| formula | symmetry | functional | highest mode slope [cm-1/GPa] | highest mode Gruneisen parameter | least Gruneisen parameter of modes from 50 cm-1 | bulk modulus [GPa] |
|---|---|---|---|---|---|---|
| alpha-MnSO$_4$ | - | r²SCAN+U | 5.5 | 0.28 | -1.4 | 64 |
| orthorhombic SrGa$_2$B$_2$O$_7$ | Cmcm | r²SCAN | 4.1 | 0.26 | -1.1 | 89 |
| cubic Zr$_6$Ru$_7$Al$_{16}$ intermetallic | Fm$\bar{3}$m | r²SCAN | 4.4 | 1.78 | 0.8 | 157 |
| tetragonal ordered Hg$_{0.5}$Zn$_{0.5}$S | P$\bar{4}$m2 | r²SCAN | 6.3 | 1.42 | 1.42 | 68 |